Computed values

compound, case, theory, remark, result
α-cristobalite SiO2(101) with a single-silanol density of 4.9 nm⁻², "reaction O-Al(iBu)2* + NH3 → O-Al(iBu)(NH2)* + isobutane (co-reactant's ligand exchange; following O-H* + Al(iBu)3 → O-Al(iBu)2* + isobutane; the grafted Al is bonded to one O and one OH of the surface), simulation box cross-sectional area: 1.63 nm2", r2SCAN+rVV10, not checked against measurements, "reaction energy after byproduct desorption, relative to the separated reactants -0.46 eV; ΔE_rxn (separated reactants → separated products, best site found) -1.24 eV; ΔE_rxn from separated reactants to products still adsorbed on the surface -0.78 eV; energy change on desorption of the product molecule (adsorbed → gas) 0.31 eV"
a-In-Ga-O (cation ratio In:Ga = 1:1), "O atom (bonded to 1 In and 2 Ga at 1.89 to 2.17 Å), sample 6, generated by quenching, no defect introduced", LAK on r2SCAN geometries, such values missed their lab check; a learned potential made the glass, ¹⁷O quadrupole coupling constant (C_Q) 3.88 MHz